Computed values

Ca1 O2 Sn1, ultrathin sheet, in-plane strain: +1.6%, biaxial by PBE => average nearest-neighbor distance ⟨d$_{NN}$⟩ 2.159 Å, thickness d from the bottommost to the topmost atom 2.039 Å, shortest Sn nearest-neighbour distance 2.118 Å, longest Sn–X distance (X = first-shell neighbor) 2.364 Å